{"compound": "4H-silicon carbide", "system": "Mg_Si–Sc_Si center, 4H polytype, charge -1, spin 1, on the hexagonal site of Si and the quasi-cubic site of Si, about C1 symmetry, nucleus: Si with 4 C at 1.80 to 1.89 Å, 1.8 Å from the atom with the most spin", "method": "PBEsol on HSE06 geometries", "remark": "the ground state is unsure; the isotropic part lacks core polarization", "isotropic hyperfine constant a(²⁹Si) [MHz]": 8.80, "A_dip(²⁹Si) (A∥ = A_iso + 2A_dip) [MHz]": 0.17}
{"compound": "tetragonal (P42/nmc) HfO2 co-doped with Y on 12.5% and Ge on 6.25% of the cation sites, with compensating vacancies on 3.12% of the O sites", "system": "no applied stress, one SQS realization with cell contents Hf26Y4Ge2O62", "method": "HSE06", "remark": "the same calculation in r2SCAN+rVV10 missed its lab check; the tetragonal cell is distorted, and is tetragonal only on average", "⟨ε^S⟩, static relative permittivity": 29.9, "smallest eigenvalue of the static εr tensor at zero strain change": 25.0, "middle eigenvalue of the static dielectric tensor at fixed strain": 31.9, "greatest principal value of the static relative permittivity tensor at zero strain change": 32.7}
{"compound": "Hf-site C near the a-HfO2/a-InGaZn4O7 interface", "system": "1.2 Å from interface 1 in a-HfO2, coordinated by 5 O", "method": "HISS", "remark": "one site in one model; a metastable level in HSE06; includes a wider rearrangement of the stack; involves a charge at which the stack's own anions bond to each other; the same calculation in HSE06 missed its lab check", "(+2/+1) charge transition level above the a-InGaZn4O7 VBM [eV]": 2.75}
{"compound": "tetragonal perovskite barium titanium oxide", "system": "Mn_i center", "method": "r²SCAN with HSE06 band edges", "remark": "the perfect host is probably unstable at 0 K; a lower state may be missing", "E_ZPL (hole capture, initial charge +2) [eV]": 2.76, "lattice reorganization energy λ (h⁺ capture, initial q = +2) [eV]": 0.43, "⟨ħω⟩ (h⁺ capture, initial q = +2) [meV]": 72, "lower bound on the Huang–Rhys factor S for hole capture in charge state +2": 6.0, "classical energy barrier for hole capture by multiphonon emission at charge +2 [eV]": 3.15, "300 K emission peak width (FWHM) for capture of a VBM hole by the +2 charge state [eV]": 0.44}
{"compound": "gallium(III) nitride (GaN)", "system": "P_N–F_i center, μ_tot(q = +3) = 0 μB, μ_tot(q = +2) = 1 μB, q = +2 in a metastable atomic configuration", "method": "HSE06", "remark": "it has rearranged away from the named sites; one charge is never the lowest (negative U); such values missed their lab check", "E(q = +3, Req of q = +2) − E(q = +3, Req of q = +3) [eV]": 1.15, "Huang–Rhys factor on the q = +3 potential energy surface, starting from the q = +2 structure": 47, "energy of the effective phonon mode at charge +3, 1D configuration coordinate for the +3/+2 transition [meV]": 22, "energy of the effective phonon mode at charge +2, 1D configuration coordinate for the +3/+2 transition [meV]": 24, "0 K emission peak width (FWHM) for capture of a VBM hole by the +2 charge state [eV]": 0.44}
{"compound": "amorphous BN (sp²-bonded) containing one interstitial Ir atom", "system": "q = +1, midgap Fermi level, mean over the most stable site in each supercell", "method": "DD-PBE0 on r²SCAN geometries", "remark": "not checked against measurements; the glass is a bond-switching model; the guest binds to a flaw of the glass in some cells; the glass settled further in some cells", "E_sol (ref. free Ir atom) [eV]": -3.76}
{"compound": "missing O atom with added F near the Al2O3-on-In-terminated-InP(001) interface", "system": "0.1 Å into the amorphous Al2O3 from interface 1, the upper cation-terminated (001) face of InP against Al2O3", "method": "HISS", "remark": "one site in one model; one charge is only metastable; includes a wider rearrangement of the stack; the same calculation in HSE06 missed its lab check", "+1/0 CTL relative to the InP VBM [eV]": 2.00, "0/-1 CTL relative to the InP VBM [eV]": 2.12}
{"compound": "an O vacancy near the interface of orthorhombic HfO2(100) on amorphous Al2O3", "system": "0.0 Å into the amorphous Al2O3 from interface 1, total charge +1, reaction: H in the O vacancy → the vacancy + H on a nearby anion", "method": "r²SCAN", "remark": "one path at one site in one model; the products have a lower arrangement; only H's modes are counted; not checked against measurements", "vibrational zero-point term in the forward activation barrier for ¹H [eV]": -0.070, "ΔE_ZPE‡ (forward, D) [eV]": -0.050, "ΔZPE‡_rev (H) [eV]": -0.125, "zero-point contribution to the barrier of the back reaction with deuterium [eV]": -0.088, "zero-point energy contribution to ΔE of reaction, with hydrogen [eV]": 0.054, "reaction ZPE change, products minus reactants, with D [eV]": 0.038}